DFT results

| crystal | symmetry | experiment | theory | remark | result |
|---|---|---|---|---|---|
| Mg₃Pt gate electrode on amorphous Al₂O₃ | - | - | r2SCAN meta-GGA | a learned potential made the glass; this method failed a lab check: effective work function on HfO₂ | effective work function 3.44 eV |
| Cu2Mg3S4 | P42/nmc | - | DD-r2SCANH with spin-orbit coupling | - | excess of the least direct gap over the band gap by DD-r2SCANH 0.00 eV |
| KTaO₃(100) [Pm3̄m]/PbTiO₃(100) [P4mm] stack | - | - | r2SCAN+rVV10 | - | work of separation 1.16 J/m²; shortest distance across 2.00 Å; interface dipole -2.43 eV |
| CuCl(100) [F4̄3m]/Bi₂TeO₆(010) [Cmce] stack | - | - | r2SCAN+rVV10 | - | work of separation 1.07 J/m²; shortest distance across 1.90 Å; interface dipole -0.251 eV |
| film of Ni(111) on ZrO2-ended BaZrO₃(001) (cubic perovskite type) | - | - | r2SCAN+rVV10 | - | spacing 2.19 Å |
| Yb/Si(111) stack | - | Yb on Si: Schottky barrier for holes = 0.77 eV (p-type Si, not corrected for image force, I-V) | r2SCAN with HSE06 band edges | - | electron barrier 0.327 eV; hole barrier 0.792 eV |
| La(0001) [P6₃/mmc]/Hf(0001) [P6₃/mmc] stack | - | - | r2SCAN+rVV10 | - | work of separation 2.52 J/m²; shortest distance across 3.18 Å; contact potential -1.17 eV |
| Ta₃CoB₅ | P6̄2c | - | r2SCAN meta-GGA | - | density 12.30 g/cm³; energy above competing phases 71 meV/atom; cohesive energy 7.27 eV/atom; states at Fermi level 0.27 per eV per atom |